Computed values

| Crystal | System | Functional | Remark | Result |
|---|---|---|---|---|
| MoSi2 (C11b), (114)[1-10] symmetric tilt GB, Mn on Mo site | Mo substitutional site, 0.5 Å off the boundary plane, 1 solute/0.81 nm² | r2SCAN | not checked against measurements | segregation energy from a substitutional site in bulk MoSi2 (negative if bound) -0.39 eV |
| Al substituting for Si at the coincidence interface of tetragonal MoSi2(110) with Si-terminated 3C-SiC(111) | interfacial solute density of one atom per 0.71 nm², 4:9 surface cells in coincidence at 0.1°, SiC side strained by -2% and -2.3% | PBEsol | not checked against measurements; an idealized interface, with no sites tried inside the SiC | segregation energy from a substitutional site in bulk MoSi2 (negative if bound) (most stable site) -0.07 eV |